Calculated properties

antiperovskite Mn3ZnN (Pm-3m, #221); r2SCAN; shear modulus: 79 GPa; Young's modulus: 197 GPa
Sr2Cu2ZnO2S2 (I4/mmm, #139), (103) surface; r2SCAN; surface energy: 0.7 J/m²
Sc2Al (P63/mmc, #194); PBEsol; mean linear thermal expansion at 300 K in the full quasi-harmonic approximation by PBEsol: 11.4 10⁻⁶/K; share of the positive part of the expansion at 300 K that modes with a negative Grüneisen parameter cancel, by PBEsol: 0.00 %
La2SiN3 (Cmce, #64); HSEsol; volume: 14 Å³ per atom